tetragonal AsCu₄Sb₃Sr₂ (space group No. 115), neutral copper vacancy (site 2 of 3), 30-site supercell, all Δμ = 0 relative to the elemental phases; vdW-DF-cx (remark: doubtful: it includes the strain energy of another functional's geometry); formation energy 0.30 eV
GaAl5P4As2 (space group Cm), Ge substituting for P (site 4 of 4), 1 in 12; DFT-r2SCAN (remark: doubtful); total magnetic moment per cell 0.499 μ_B; maximum atom-resolved spin moment 0.099 μ_B
orthorhombic Si₅Sn (space group No. 36), indium substituting for silicon (site 2 of 5), 1 of 30 replaced; DFT-HSE06; substitution energy 0.96 eV
trirutile O₆Ta₂V; r2SCAN+D3(BJ) (remark: not the ground state); maximum atom-resolved spin moment 2.200 μ_B